Relaxed structures from a DFT study of Sn on Si's site at the C core of the 90° Shockley partial in SiC (F-43m)

They can include metastable forms and reference structures, such as a clean host or a free molecule. Learned potentials proposed many of the starting structures, and made any amorphous part.

The defect in the dipole's cell (C288Si287Sn), relaxed in r2SCAN:
576
Lattice="15.0888 -15.1411 0.0158 16.9147 15.1411 -0.0209 0 0 12.3218" pbc="T T T"
C 12.059 -10.411 0.01
Si 13.843 -9.775 0.009
Si 15.611 -7.253 0.005
C 15.646 -5.362 0.005
C 20.928 -5.382 0.006
Si 22.701 -4.788 0.023
Si 6.6 -4.688 0.009
Si 17.432 -4.735 0.003
C 22.753 -2.902 0.025
C 27.848 -2.918 0.007
C 6.524 -2.799 0.005
C 17.535 -2.846 0.001
Si 2.877 -2.195 0.01
Si 14.032 -2.195 0.002
C 2.62 -0.308 0.031
C 14.29 -0.313 0.003
Si 0.817 0.321 0.003
Si 6.052 0.363 0.016
C 16.271 2.211 -0.002
Si 23.484 2.749 0.046
Si 18.07 2.842 -0.007
Si 12.822 2.899 0
C 18.15 4.733 0
C 23.546 4.683 0.027
C 12.867 4.764 0.006
Si 14.629 5.377 0.003
Si 19.947 5.355 0.004
Si 25.344 5.377 -0.01
C 9.341 7.241 -0.003
C 14.637 7.254 0.006
C 19.966 7.254 0.002
Si 11.105 7.851 0.02
Si 16.401 7.886 0
Si 21.755 7.89 0.006
C 11.083 9.714 0.048
C 16.365 9.772 -0.005
C 21.731 9.792 -0.005
Si 12.829 10.354 0.006
Si 18.129 10.408 -0.008
C 18.034 12.297 -0.016
Si 10.913 0.502 0.138
Si 24.525 -2.324 0.172
C 25.058 -0.493 0.613
Si 8.813 0.507 1.166
C 26.608 -0.478 1.313
C 9.41 -2.727 1.448
C 13.061 -12.939 1.544
Si 14.823 -12.297 1.549
C 14.743 -10.406 1.548
C 20.034 -10.366 1.53
Si 16.51 -9.771 1.547
C 11.145 -7.854 1.546
C 16.493 -7.885 1.545
C 21.778 -7.882 1.538
Si 18.263 -7.252 1.544
Si 12.939 -7.238 1.547
C 18.291 -5.371 1.544
C 7.548 -5.286 1.547
C 12.972 -5.341 1.547
Si 20.064 -4.758 1.546
Si 9.367 -4.653 1.507
Si 14.775 -4.724 1.546
C 20.141 -2.876 1.54
C 14.879 -2.833 1.548
Si 16.694 -2.204 1.54
Si 11.338 -2.148 1.526
C 22.138 -0.402 1.49
C 16.929 -0.318 1.527
Si 18.75 0.309 1.499
Si 30.181 0.306 1.509
C 3.266 2.229 1.532
C 13.644 2.22 1.541
C 18.946 2.198 1.529
C 8.449 2.32 1.466
Sn 26.221 2.704 1.529
Si 15.421 2.85 1.541
Si 20.774 2.804 1.535
Si 4.986 2.905 1.516
Si 10.2 2.948 1.524
C 15.494 4.736 1.542
C 20.842 4.709 1.543
C 10.22 4.796 1.538
C 26.244 4.856 1.538
Si 6.699 5.402 1.507
Si 11.99 5.38 1.545
Si 17.273 5.368 1.541
C 17.291 7.258 1.541
C 22.667 7.256 1.549
Si 13.749 7.871 1.547
Si 19.071 7.891 1.54
C 13.716 9.747 1.549
C 19.042 9.787 1.535
Si 15.466 10.391 1.536
Si 20.822 10.432 1.535
C 15.376 12.274 1.523
Si 17.113 12.928 1.523
C 16.894 14.819 1.517
Si 11.147 -9.761 1.551
Si 23.548 -7.294 1.55
Si 7.542 -7.216 1.558
C 23.544 -5.445 1.559
Si 25.294 -4.837 1.626
C 3.826 -2.812 1.555
Si 21.912 -2.284 1.554
Si 26.97 -2.325 1.556
Si 5.611 -2.141 1.568
C 5.338 -0.255 1.613
C 11.755 -0.297 1.589
Si 3.484 0.344 1.563
Si 13.498 0.329 1.559
Si 22.65 5.331 1.567
C 11.99 7.243 1.557
C 25.267 -2.992 1.717
C 24.166 2.049 1.656
Si 23.87 0.197 1.867
C 9.091 -0.274 2.893
Si 8.601 -2.1 3.021
C 29.299 -0.349 3.017
Si 27.441 0.239 2.998
Si 21.32 0.262 3.025
Si 7.58 2.949 3.014
C 7.582 4.802 3.042
C 15.723 -12.927 3.089
Si 17.471 -12.286 3.091
C 12.055 -10.418 3.086
C 17.399 -10.402 3.086
Si 13.84 -9.779 3.086
Si 19.153 -9.76 3.081
C 8.435 -7.851 3.108
C 13.827 -7.883 3.085
C 19.133 -7.889 3.083
Si 15.611 -7.255 3.085
Si 20.897 -7.275 3.08
Si 10.238 -7.216 3.085
C 15.646 -5.365 3.084
C 20.903 -5.419 3.085
C 10.258 -5.292 3.071
Si 22.669 -4.85 3.093
Si 12.083 -4.698 3.087
Si 17.431 -4.736 3.083
Si 6.651 -4.63 3.094
C 22.673 -3.024 3.09
C 27.852 -2.905 3.103
C 12.164 -2.801 3.096
C 17.531 -2.849 3.081
C 6.646 -2.664 3.092
Si 2.869 -2.198 3.088
Si 14.023 -2.189 3.091
Si 19.32 -2.227 3.078
C 2.628 -0.307 3.087
C 14.293 -0.307 3.112
C 19.532 -0.339 3.059
Si 0.828 0.322 3.07
Si 10.863 0.348 3.091
Si 16.099 0.323 3.087
C 11.014 2.238 3.06
C 16.278 2.211 3.079
C 21.612 2.154 3.113
C 5.825 2.353 3.067
Si 18.077 2.84 3.076
Si 29.069 2.818 3.081
Si 12.788 2.855 3.076
C 12.846 4.735 3.084
C 18.156 4.734 3.079
C 23.543 4.683 3.128
Si 9.344 5.399 3.073
Si 14.618 5.362 3.082
Si 19.953 5.358 3.083
Si 25.345 5.373 3.099
C 14.63 7.243 3.085
C 9.34 7.252 3.083
C 19.976 7.265 3.08
Si 11.108 7.846 3.102
Si 16.397 7.881 3.081
Si 21.771 7.908 3.085
C 11.092 9.698 3.13
C 16.362 9.768 3.077
C 21.763 9.831 3.075
Si 12.829 10.356 3.094
Si 18.126 10.405 3.073
C 18.029 12.294 3.064
Si 14.474 12.907 3.058
Si 6.016 0.503 3.215
C 27.343 2.107 3.207
Si 23.469 2.752 3.205
Si 24.354 -2.355 3.271
C 23.835 -0.523 3.731
Si 8.107 0.513 4.251
C 22.295 -0.506 4.407
C 8.439 2.322 4.549
C 13.071 -12.939 4.635
Si 14.828 -12.3 4.634
C 14.741 -10.408 4.628
C 20.032 -10.363 4.63
Si 11.152 -9.779 4.628
Si 16.509 -9.773 4.627
C 11.141 -7.87 4.622
C 16.491 -7.886 4.626
C 21.779 -7.881 4.621
Si 18.261 -7.255 4.623
Si 23.548 -7.286 4.638
Si 7.539 -7.214 4.643
Si 12.937 -7.247 4.624
C 12.972 -5.35 4.621
C 18.287 -5.376 4.624
C 23.544 -5.432 4.646
C 7.546 -5.288 4.637
Si 20.06 -4.769 4.623
Si 9.364 -4.656 4.624
Si 14.775 -4.729 4.624
C 20.132 -2.895 4.622
C 3.809 -2.831 4.623
C 14.883 -2.84 4.624
C 9.402 -2.73 4.62
Si 21.903 -2.333 4.613
Si 26.96 -2.286 4.637
Si 16.695 -2.205 4.622
Si 5.576 -2.142 4.628
C 26.732 -0.404 4.558
C 16.932 -0.32 4.623
Si 3.422 0.336 4.646
Si 13.433 0.341 4.648
Si 18.731 0.314 4.606
Si 30.168 0.307 4.575
C 3.259 2.229 4.621
C 13.632 2.222 4.621
C 18.93 2.204 4.624
Si 15.418 2.846 4.618
Si 20.749 2.82 4.632
Si 4.982 2.91 4.619
Si 10.194 2.902 4.598
C 15.491 4.734 4.622
C 20.834 4.721 4.63
C 26.281 4.712 4.619
C 10.216 4.767 4.609
Si 6.701 5.4 4.593
Si 11.984 5.37 4.626
Si 17.272 5.365 4.62
C 11.988 7.235 4.638
C 17.289 7.255 4.62
C 22.662 7.263 4.631
Si 13.748 7.865 4.627
Si 19.069 7.886 4.62
C 13.718 9.739 4.627
C 19.038 9.78 4.613
Si 15.465 10.393 4.617
Si 20.815 10.423 4.614
C 15.375 12.281 4.604
Si 17.115 12.929 4.603
C 16.899 14.822 4.586
Si 25.301 -4.832 4.685
C 25.276 -2.983 4.742
Si 11.294 -2.151 4.651
C 5.165 -0.281 4.681
C 11.573 -0.267 4.695
C 24.557 2.138 4.736
Si 26.354 2.8 4.668
Si 22.643 5.344 4.65
Si 24.986 0.251 4.95
C 7.826 -0.282 5.96
Si 21.508 0.258 6.05
Si 8.319 -2.134 6.093
C 19.629 -0.339 6.104
C 29.364 -0.342 6.126
Si 27.568 0.257 6.085
C 21.683 2.157 6.138
C 5.878 2.258 6.143
Si 7.59 2.935 6.101
C 7.581 4.79 6.128
Si 9.346 5.387 6.148
C 18.034 12.297 6.146
Si 14.473 12.904 6.143
C 15.724 -12.927 6.174
Si 17.468 -12.284 6.173
C 12.057 -10.416 6.17
C 17.4 -10.397 6.168
Si 13.84 -9.778 6.169
Si 19.152 -9.742 6.163
C 8.441 -7.877 6.177
C 13.825 -7.882 6.167
C 19.139 -7.869 6.164
Si 15.61 -7.254 6.166
Si 20.908 -7.255 6.162
Si 10.241 -7.238 6.164
C 15.645 -5.363 6.166
C 20.928 -5.382 6.167
C 10.271 -5.325 6.15
Si 22.7 -4.789 6.184
Si 6.599 -4.688 6.174
Si 12.09 -4.714 6.162
Si 17.432 -4.734 6.164
C 22.752 -2.903 6.186
C 27.849 -2.924 6.17
C 6.524 -2.798 6.168
C 12.193 -2.822 6.161
C 17.536 -2.845 6.162
Si 2.877 -2.195 6.172
Si 14.031 -2.197 6.164
Si 19.334 -2.222 6.154
C 2.621 -0.308 6.194
C 14.289 -0.314 6.165
Si 0.819 0.321 6.166
Si 16.087 0.323 6.154
Si 6.053 0.363 6.177
C 16.269 2.211 6.161
C 27.272 2.154 6.185
C 11.07 2.347 6.153
Si 18.068 2.843 6.16
Si 23.541 2.755 6.225
Si 29.053 2.827 6.156
Si 12.821 2.899 6.161
C 18.15 4.734 6.163
C 23.548 4.683 6.188
C 12.866 4.764 6.166
Si 25.351 5.334 6.164
Si 14.628 5.377 6.164
Si 19.946 5.357 6.167
C 9.341 7.241 6.158
C 14.637 7.254 6.167
C 19.965 7.255 6.164
Si 11.105 7.849 6.181
Si 16.401 7.887 6.161
Si 21.754 7.89 6.168
C 11.083 9.711 6.209
C 16.365 9.773 6.157
C 21.731 9.792 6.157
Si 12.83 10.35 6.167
Si 18.129 10.409 6.154
Si 24.522 -2.328 6.333
Si 10.912 0.502 6.299
C 25.055 -0.504 6.768
Si 8.813 0.507 7.327
C 26.59 -0.501 7.476
C 9.409 -2.73 7.609
C 8.449 2.32 7.627
C 13.063 -12.937 7.705
Si 14.824 -12.296 7.71
C 14.743 -10.406 7.709
C 20.035 -10.366 7.691
Si 11.133 -9.804 7.711
Si 16.51 -9.771 7.708
C 11.131 -7.886 7.707
C 16.493 -7.884 7.706
C 21.778 -7.882 7.699
Si 12.931 -7.253 7.708
Si 18.263 -7.25 7.705
Si 23.548 -7.295 7.711
Si 7.544 -7.227 7.719
C 12.966 -5.352 7.708
C 18.293 -5.369 7.704
C 23.543 -5.447 7.72
C 7.549 -5.293 7.708
Si 20.067 -4.754 7.707
Si 9.367 -4.658 7.668
Si 14.772 -4.729 7.707
C 20.148 -2.87 7.701
C 3.826 -2.812 7.716
C 14.877 -2.836 7.709
Si 21.923 -2.274 7.715
Si 26.966 -2.336 7.716
Si 16.694 -2.204 7.701
Si 5.611 -2.14 7.729
Si 11.337 -2.15 7.687
C 22.169 -0.383 7.651
C 16.932 -0.318 7.688
Si 3.487 0.345 7.724
Si 13.496 0.329 7.72
Si 18.756 0.311 7.66
Si 30.179 0.309 7.671
C 3.271 2.23 7.693
C 13.642 2.22 7.702
C 18.954 2.199 7.69
Si 26.272 2.726 7.708
Si 15.418 2.85 7.702
Si 20.79 2.805 7.695
Si 4.989 2.905 7.676
Si 10.2 2.947 7.686
C 15.493 4.737 7.704
C 20.844 4.71 7.704
C 26.244 4.668 7.698
C 10.22 4.795 7.699
Si 22.652 5.33 7.727
Si 6.7 5.403 7.668
Si 11.989 5.38 7.706
Si 17.272 5.369 7.702
C 11.99 7.242 7.718
C 17.29 7.259 7.702
C 22.666 7.254 7.709
Si 13.749 7.87 7.708
Si 19.07 7.892 7.701
C 13.716 9.745 7.71
C 19.041 9.787 7.696
Si 15.465 10.393 7.697
Si 20.821 10.433 7.696
C 15.374 12.278 7.684
Si 17.112 12.929 7.684
C 16.892 14.82 7.679
Si 25.293 -4.841 7.787
C 5.34 -0.254 7.774
C 11.754 -0.299 7.75
C 24.382 2.106 7.817
C 25.263 -2.999 7.878
Si 23.918 0.23 8.03
C 9.091 -0.275 9.053
Si 27.402 0.257 9.117
C 15.732 -12.927 9.244
C 12.054 -10.424 9.248
C 17.4 -10.401 9.247
Si 13.838 -9.782 9.248
Si 19.154 -9.759 9.241
C 13.825 -7.887 9.246
C 19.134 -7.887 9.243
Si 15.61 -7.256 9.246
Si 20.897 -7.274 9.241
Si 10.237 -7.228 9.244
C 15.646 -5.366 9.245
C 20.904 -5.417 9.246
C 10.256 -5.3 9.231
Si 12.081 -4.702 9.247
Si 17.432 -4.735 9.244
C 17.534 -2.848 9.241
Si 2.869 -2.198 9.248
Si 19.324 -2.224 9.239
Si 8.6 -2.1 9.181
C 2.629 -0.307 9.246
C 19.542 -0.336 9.217
C 29.282 -0.339 9.17
Si 0.831 0.322 9.229
Si 16.099 0.323 9.246
Si 21.337 0.268 9.18
C 11.013 2.238 9.221
C 16.278 2.212 9.238
C 27.249 2.158 9.2
C 5.826 2.353 9.229
Si 18.077 2.841 9.232
Si 29.043 2.816 9.215
Si 7.581 2.949 9.175
Si 12.787 2.855 9.237
C 12.846 4.735 9.245
C 18.156 4.735 9.238
C 7.582 4.802 9.203
Si 25.352 5.331 9.246
Si 9.344 5.399 9.235
Si 14.617 5.362 9.243
Si 19.953 5.36 9.242
C 14.629 7.243 9.247
C 9.34 7.252 9.244
C 19.975 7.265 9.24
Si 16.396 7.881 9.242
Si 21.769 7.907 9.244
C 16.362 9.768 9.237
C 21.762 9.831 9.235
Si 18.125 10.406 9.234
C 18.029 12.294 9.224
Si 14.468 12.913 9.216
Si 17.476 -12.285 9.25
C 8.441 -7.879 9.256
Si 22.67 -4.847 9.253
Si 6.651 -4.63 9.251
C 22.675 -3.021 9.251
C 27.852 -2.91 9.261
C 12.163 -2.804 9.257
C 6.646 -2.664 9.251
Si 14.022 -2.19 9.251
C 14.292 -0.307 9.272
Si 10.863 0.348 9.252
C 21.652 2.157 9.257
Si 23.53 2.758 9.345
C 23.545 4.683 9.289
Si 11.108 7.845 9.264
C 11.092 9.697 9.291
Si 12.829 10.353 9.255
Si 24.356 -2.351 9.43
Si 6.016 0.503 9.376
C 23.84 -0.516 9.896
Si 8.107 0.512 10.411
C 22.299 -0.504 10.567
C 26.729 -0.403 10.694
Si 30.169 0.306 10.725
C 8.439 2.322 10.71
C 16.899 14.821 10.741
C 13.075 -12.939 10.764
Si 14.83 -12.299 10.779
C 14.742 -10.408 10.788
C 20.032 -10.363 10.791
Si 11.153 -9.779 10.79
Si 16.509 -9.772 10.787
C 11.141 -7.87 10.783
C 16.492 -7.886 10.786
C 21.779 -7.881 10.782
Si 18.261 -7.254 10.783
Si 23.548 -7.285 10.799
Si 7.539 -7.214 10.79
Si 12.937 -7.246 10.785
C 18.288 -5.375 10.785
C 23.544 -5.431 10.806
C 7.546 -5.288 10.788
C 12.972 -5.35 10.782
Si 20.061 -4.768 10.784
Si 25.301 -4.831 10.846
Si 9.364 -4.656 10.782
Si 14.775 -4.729 10.785
C 20.134 -2.894 10.783
C 3.809 -2.831 10.783
C 14.883 -2.84 10.784
C 9.402 -2.73 10.779
Si 21.905 -2.331 10.773
Si 26.958 -2.285 10.787
Si 11.294 -2.151 10.811
Si 16.695 -2.205 10.782
Si 5.576 -2.142 10.788
C 5.165 -0.281 10.842
C 16.932 -0.319 10.781
Si 3.422 0.336 10.806
Si 13.433 0.341 10.808
Si 18.733 0.314 10.762
C 3.259 2.229 10.782
C 13.632 2.222 10.781
C 18.933 2.204 10.773
Si 15.418 2.846 10.778
Si 20.753 2.819 10.773
Si 26.355 2.8 10.755
Si 4.983 2.91 10.781
Si 10.194 2.902 10.759
C 15.491 4.734 10.782
C 20.834 4.721 10.786
C 26.281 4.712 10.782
C 10.216 4.767 10.77
Si 22.643 5.343 10.808
Si 6.701 5.401 10.754
Si 11.984 5.37 10.787
Si 17.272 5.364 10.78
C 11.988 7.235 10.8
C 17.289 7.255 10.781
C 22.662 7.263 10.789
Si 13.748 7.866 10.789
Si 19.069 7.886 10.78
C 13.718 9.74 10.789
C 19.038 9.78 10.774
Si 15.465 10.393 10.776
Si 20.815 10.423 10.774
C 15.375 12.281 10.76
Si 17.115 12.929 10.761
C 25.276 -2.981 10.903
C 11.573 -0.267 10.855
C 24.561 2.141 10.909
Si 24.989 0.254 11.116
C 7.826 -0.281 12.121
Si 27.595 0.233 12.207
Si 21.493 0.253 12.208
C 27.375 2.104 12.168
C 15.718 -12.927 12.329
Si 17.465 -12.285 12.333
C 17.399 -10.397 12.328
Si 19.151 -9.742 12.323
C 13.827 -7.879 12.328
C 19.139 -7.869 12.324
C 8.435 -7.848 12.324
Si 20.908 -7.255 12.323
Si 10.243 -7.226 12.322
C 10.273 -5.317 12.31
Si 12.092 -4.709 12.322
C 12.194 -2.819 12.321
Si 19.331 -2.224 12.314
Si 8.319 -2.134 12.253
C 29.38 -0.354 12.28
C 19.621 -0.341 12.263
Si 16.087 0.323 12.313
C 21.649 2.155 12.285
C 5.877 2.258 12.305
C 11.07 2.347 12.314
Si 29.087 2.828 12.287
Si 7.59 2.935 12.263
C 7.58 4.791 12.289
Si 9.345 5.387 12.309
Si 14.479 12.898 12.302
